Computed values

C17H15N2O3P (space group P-1) was studied in DFT-HSE06, where its calculated band gap equals 4.33 eV. Ta3AgS6 (space group P63/mcm, #193) was studied in DFT-HSE06, where its calculated band gap equals 0.00 eV. Within GW (G₀W₀@r²SCAN), NaYO2 (space group C2/c) is found to have a calculated band gap of 6.82 eV. Within DFT-HSE06, K4Mn3Cl10 (space group I4/mmm) is found to have a calculated band gap of 5.44 eV.